When SrLu2HfO6 in P21 (no spin) is calculated with r2SCAN, the density is 8.88 g/cm3 and the cohesive energy (E_coh) is 7.07 eV per atom.

Experiment gives LaB3O6 (C2/c) a density of 4.219 g/cm³ (single crystal, calculated from X-ray cell). We ran r2SCAN on LaB3O6 in P2_1 and found that its density is 4.95 g/cm3, its energy relative to the most stable decomposition products is 15 meV atom⁻¹ and its cohesive energy (E_coh) is 6.92 eV per atom.